- Zr2SSe2Te [P3m1], tantalum substitutional on zirconium (6-fold site), 1 out of 8: rVV10 a-axis lattice constant 3.722 Å, lattice constant c 13.13 Å, average distance from the impurity site to the 6 nearest atoms 2.660 Å, relative variation of the volume per atom -1.721 %